Calculated properties

formula, symmetry, method, highest zone-center phonon frequency of the computed cell [cm⁻¹]
BaMgMoO6Sr, "F-43m, cubic", r²SCAN, 808.2